{"formula": "ScN", "sg": "Fm-3m", "case": "under [100] uniaxial tensile stress", "xc": "r²SCAN", "lateral strain normal to both the tensile axis and [010] at 1% elongation [%]": -0.2, "lateral strain normal to both the tensile axis and [010] at 2.5% elongation [%]": -0.5}
{"formula": "NbC", "sg": "Fm-3m", "case": "under [110] uniaxial tensile stress", "xc": "r²SCAN", "remark": "past the first instability in r2SCAN", "lateral strain normal to both the tensile axis and [001] at 10% elongation [%]": -2.8, "lateral strain normal to both the tensile axis and [001] at 12.5% elongation [%]": -3.4, "lateral strain normal to both the tensile axis and [001] at 15% elongation [%]": -4.1, "lateral strain normal to both the tensile axis and [001] at 17.5% elongation [%]": -4.9, "lateral strain normal to both the tensile axis and [001] at 20% elongation [%]": -5.7, "lateral strain normal to both the tensile axis and [001] at 22.5% elongation [%]": -6.5}
{"formula": "FeAl", "sg": "Pm-3m", "case": "in tension along [111], other stresses relaxed", "xc": "r²SCAN", "remark": "a lower, probably false magnetic state was set aside; run without spin, though a magnetic state lies lower at the highest stress; past the first instability in r2SCAN", "lateral strain normal to both the tensile axis and [1-10] at 17.5% elongation [%]": -3.3, "lateral strain normal to both the tensile axis and [1-10] at 20% elongation [%]": -3.8, "lateral strain normal to both the tensile axis and [1-10] at 22.5% elongation [%]": -4.3, "lateral strain normal to both the tensile axis and [1-10] at 25% elongation [%]": -4.7, "lateral strain normal to both the tensile axis and [1-10] at 27.5% elongation [%]": -5.1, "lateral strain normal to both the tensile axis and [1-10] at 30% elongation [%]": -5.6}
{"formula": "Ru", "sg": "Fm-3m", "case": "relaxed [100] tensile loading at a fixed hydrostatic pressure of −2 GPa, stress and strain measured from equilibrium at that pressure", "xc": "r²SCAN", "remark": "past the first instability in r2SCAN", "transverse strain along [010] at 7.5% tensile strain [%]": -2.0, "transverse strain along [010] at 10% tensile strain [%]": -2.6, "transverse strain along [010] at 12.5% tensile strain [%]": -3.1, "transverse strain along [010] at 15% tensile strain [%]": -3.5, "transverse strain along [010] at 17.5% tensile strain [%]": -3.9, "transverse strain along [010] at 20% tensile strain [%]": -4.4}
{"formula": "AlSb", "sg": "F-43m", "case": "under [100] uniaxial tensile stress", "xc": "r²SCAN", "transverse strain along [010] at 15% tensile strain [%]": -3.6, "transverse strain along [010] at 17.5% tensile strain [%]": -3.9, "transverse strain along [010] at 20% tensile strain [%]": -4.2, "transverse strain along [010] at 22.5% tensile strain [%]": -4.5, "transverse strain along [010] at 25% tensile strain [%]": -4.8, "transverse strain along [010] at 27.5% tensile strain [%]": -5.1}
{"formula": "W", "sg": "Im-3m", "case": "ordered alloy with Bi on 1 of 16 W sites, neutral W15Bi cell of symmetry Pm-3m, in tension along [100], other stresses relaxed", "xc": "r²SCAN", "lateral strain normal to both the tensile axis and [010] at 15% elongation [%]": -4.8, "lateral strain normal to both the tensile axis and [010] at 17.5% elongation [%]": -5.7, "lateral strain normal to both the tensile axis and [010] at 20% elongation [%]": -6.8}
{"formula": "BN", "sg": "P6_3/mmc", "case": "layered hexagonal form, [2-1-10] tension, lateral stresses zero", "xc": "r2SCAN+rVV10", "lateral strain normal to both the tensile axis and [0001] at 15% elongation [%]": -2.6, "lateral strain normal to both the tensile axis and [0001] at 17.5% elongation [%]": -3.0, "lateral strain normal to both the tensile axis and [0001] at 18.8% elongation [%]": -3.1, "lateral strain normal to both the tensile axis and [0001] at 20% elongation [%]": -3.2, "lateral strain normal to both the tensile axis and [0001] at 22.5% elongation [%]": -3.5}